Computed values

r2SCAN+rVV10 gives the (10-11) surface of rhodium nickel silicide (Rh4NiSi2) in R-3m (10.3 Å film) an electronic DOS in a window of about ±0.2 eV centered on the Fermi energy of 0.609 states/eV per atom, a spin polarisation in the vicinity of the Fermi level of -12.82 % and a maximum spin magnetic moment on a single atom of 0.954 μB. DFT-LDA gives an intermetallic Ca2Pd2Au3(100) slab in C2/m (13.4 Å film) an electronic DOS in a window of about ±0.2 eV centered on the Fermi energy of 0.353 states/eV per atom. DFT-LDA predicts that the (11-20) surface of RuPt in P-6m2 (5.5 Å film) has an electronic DOS in a window of about ±0.2 eV centered on the Fermi energy of 1.711 states/eV per atom. optB88-vdW gives an intermetallic Sc2ZrZn(110) slab in P4/mmm (9.0 Å film) an electronic DOS in a window of about ±0.2 eV centered on the Fermi energy of 1.069 states/eV per atom. WC predicts that an intermetallic Cr2Al(10-10) slab in P-3m1 (14.1 Å film) has an electronic DOS in a window of about ±0.2 eV centered on the Fermi energy of 0.895 states/eV per atom. WC predicts that an intermetallic Y2ScZn(110) slab in P4mm (9.7 Å film) has an electronic DOS in a window of about ±0.2 eV centered on the Fermi energy of 1.550 states/eV per atom. HSE12s gives zirconium cobalt germanide (Zr2CoGe2) in C2/m an electronic DOS in a window of about ±0.2 eV centered on the Fermi energy of 0.480 states/eV per atom. HISS+SOC predicts that a FeB-type zirconium monogermanide(110) slab (6.8 Å film) has an electronic DOS in a window of about ±0.2 eV centered on the Fermi energy of 0.399 states/eV per atom. rVV10 predicts that a free-standing 2D crystal of scandium monochloride (ScCl) in R-3m (1 layer) has an electronic DOS in a window of about ±0.2 eV centered on the Fermi energy of 1.868 states/eV per atom. HSE predicts that monoclinic Pt3Si has an electronic DOS in a window of about ±0.2 eV centered on the Fermi energy of 0.132 states/eV per atom. GGA-PBEsol predicts that the (100) surface of titanium niobium silicide (TiNbSi4) in C2/m (6.8 Å film) has an electronic DOS in a window of about ±0.2 eV centered on the Fermi energy of 0.544 states/eV per atom. r2SCAN+SOC predicts that intermetallic PtAg in R-3m has an electronic DOS in a window of about ±0.2 eV centered on the Fermi energy of 0.574 states/eV per atom and a mean Fermi speed of 5.582 10⁵ m/s. BEEF-vdW predicts that intermetallic Fe8Ga in I4/mmm has an electronic DOS in a window of about ±0.2 eV centered on the Fermi energy of 0.858 states/eV per atom, a spin polarisation in the vicinity of the Fermi level of -35.33 % and a maximum spin magnetic moment on a single atom of 2.468 μB. r²SCAN predicts that an intermetallic Au4Cu5Zn(010) slab in C2/m (7.7 Å film) has an electronic DOS in a window of about ±0.2 eV centered on the Fermi energy of 0.304 states/eV per atom. GGA-PBEsol gives an intermetallic Sr4GaBi(110) slab in C2/c (15.1 Å film) (remark: doubtful: a label or description may not fit the structure that was computed) an electronic DOS in a window of about ±0.2 eV centered on the Fermi energy of 0.581 states/eV per atom. HSE predicts that a Ti4InSbN2(11-20) slab in P-6m2 (6.3 Å film) has an electronic DOS in a window of about ±0.2 eV centered on the Fermi energy of 0.393 states/eV per atom.